DFT results

[transition-state theory on PBE0-D3(BJ)] gas-phase reaction ZnEtCl → ZnHCl + C2H4 (remark: not checked against measurements): log10[k∞(200 °C)/s⁻¹] = -11.2, log10[k∞(300 °C)/s⁻¹] = -6.9, log10[k∞(400 °C)/s⁻¹] = -3.9
[LAK on r2SCAN geometries] low-density amorphous InGaZnO4 (5.53 g/cm³), O atom (bonded to 1 In, 1 Ga and 2 Zn at 2.00 to 2.15 Å), defect-free, quenched sample 5 (remark: such values missed their lab check; a learned potential made the glass): ¹⁷O quadrupole coupling C_Q (eQV_zz/h) = 2.49 MHz
[ωB97M-V//ωB97X-D3(BJ)] gaseous SiCl3I, name: trichloroiodosilane: energy change of the cation on relaxation from the neutral geometry = -0.40 eV
[HSE06] ordered In0.125Al0.875N [Cm], silicon at an interstitial site (Si_i), an ordered alloy: dNN(Si–N) at q = +2 = 1.71 Å, dNN(Si–N) at q = 0 = 1.66 Å, dNN(Si–N) at q = -1 = 1.72 Å, dNN(Si–N) at q = -2 = 1.81 Å
[LDA on r2SCAN+rVV10 geometries] wurtzite AlN(0001) film sandwiched between Co-terminated CoAl(001) electrodes under short-circuit conditions, 8 cation planes thick, CsCl-type CoAl strained to fit the film, abrupt single-domain model (remark: the same calculation in r2SCAN+rVV10 missed its lab check; includes any change in the interface's bonding): switching-induced shift of the electron injection barrier (P away from minus toward the electrode) = 0.52 eV
[LDA] rutile TiO2 with 2 Ti replaced by Dy and 1 oxygen vacancy in a supercell of 12 formula units, lowest arrangement found, stress-free, space group P1, the ideal rutile cell's axes a ≤ b (remark: not checked against measurements; the rutile cell is partly reconstructed; the rutile cell can't hold a distortion that may lower it): lattice parameter a = 4.589 Å, lattice constant b = 4.607 Å, cell parameter along the c axis = 3.059 Å, formula-unit volume = 32.26 Å³, max(abs(α − 90°), abs(β − 90°), abs(γ − 90°)) = 3.9 degrees
[PBE0-D3(BJ)] gas-phase reaction PMe2(vinyl) → PMe2 + vinyl: d(P-C) to the leaving ligand in the reactant = 1.808 Å, summed Wiberg-Mayer bond order to the departing ligand = 1.00, relaxed force constant of the bond that breaks = 306 N/m, net Bader charge on the leaving group in the reactant = -0.61 e, electronic dissociation energy to unrelaxed fragments = 373 kJ mol⁻¹
[r2SCAN] amorphous InGaZnO_x (In/Ga/Zn molar ratio 3/2/1), In atom (with a share of the trapped electrons; neighbours O at 2.16, 2.18, 2.21 and 2.37 Å; nearest metal In at 2.92 Å; 2.87 Å from the defect) at interstitial H (charge -1; as a hydroxyl; nearest metals Ga at 2.4 Å, In at 2.8 Å, In at 2.9 Å, In at 3.1 Å and Ga at 3.1 Å) (remark: a learned potential made the glass; metals trap two of the electrons, and in HSE06 such forms are almost never as stable as charge +1; includes a lasting rearrangement of the glass): number of s electrons gained within the atom's sphere on introducing the defect = 0.12
[r2SCAN+rVV10] bare TiN(100), etch step *Ti + *NH2 + HCl(g) → *Ti-Cl + NH3(g) (HCl turning NH2 into NH3; once the site has reacted with 2 HCl), 1.16 nm² cell: d(Ti–Cl) of the new bond in the product = 2.34 Å
[RPBE on rescaled r2SCAN geometries] ruthenium monoaluminide [Pm-3m], unsupported Ø 1.56 nm nanowire with [111] axial orientation, made, 74 atoms per repeat, as Al37Ru37 (remark: this method missed its lab check on elements' work functions): Φ = 4.52 eV
[PBEsol] rutile-phase TiO2, (100) film strained 50% of the way to the lattice of RuO2, space group Pnn2, the ideal rutile cell's axes (remark: not checked against measurements): lattice parameter a = 4.582 Å, lattice constant b = 4.530 Å, cell parameter along the c axis = 3.016 Å, formula-unit volume = 31.30 Å³
[TASK on r2SCAN geometries] Ge (Fd-3m) with Sn on 0.463% of the Ge sites (2.0×10²⁰ cm⁻³), periodic array of neutral dopants, at the undoped r2SCAN lattice, no spin-orbit coupling, conduction band edge taken at L (remark: not checked against measurements): energy shift of the top of the valence band on doping, with the cores of the host atoms lined up = 0.006 eV, unfolded spectral weight of the valence band maximum = 100 %, projection of the VBM state onto Sn = 0.7 %, host-core-aligned shift of the conduction band minimum (CBM) with doping = 0.006 eV, conduction-band-edge spectral weight after doping = 100 %, percentage contribution of tin to the conduction band minimum (CBM) = 0.4 %
[LDA] anatase TiO2 with 2 Sb for Ti and 2 N for O in 8 formula units, lowest arrangement found, stress-free, space group Pmm2, the ideal anatase cell's axes a ≤ b (remark: not checked against measurements; functionals disagree on whether it's polar; the cell is polar, so this may be a frozen ferroelectric's response; includes local shifts around the defects): ionic polarization calculated from formal charges = 7.9 μC/cm²
[DD-r2SCAN] wurtzite aluminium nitride, yttrium-vacancy pair (Y_Al–V_Al), in its lowest form at each charge (remark: its two charges lie on unlike sites or axes; not checked against measurements): (3-/2-) thermodynamic transition level above the valence band edge = 3.49 eV, d(ET − EV)/dp, -2/-3 level = 22 meV/GPa, d(EC − ET)/dp, -2/-3 level = 22 meV/GPa
[PBEsol] Mo [Im-3m], Ga on Mo's site at the 1/2⟨111⟩ edge dislocation, Burgers vector 1/2⟨111⟩, line along ⟨112⟩, glide plane (110), one defect per 7.7 Å of line: nearest-neighbor distance of Ga in the bulk = 2.74 Å, q_Löwdin(Ga), bulk = -0.83 e
[ωB97M-V//r2SCAN+rVV10] NH2 on a fluorinated bixbyite Y2O3(111) slab with 3.1 F in bridging sites per nm², coverage 0.52 per nm², intact (remark: not checked against measurements): electronic adsorption energy ΔE_ads, exothermic negative = -0.75 eV